Calculated properties

r²SCAN-D4//ωB97X-D3(BJ) gives the gas-phase dissociation Ta(NtBu)(NH2)2 → Ta(NH2)2 + NtBu (remark: not checked against measurements) a bond strength (BDE, 0 K) of 6.02 eV.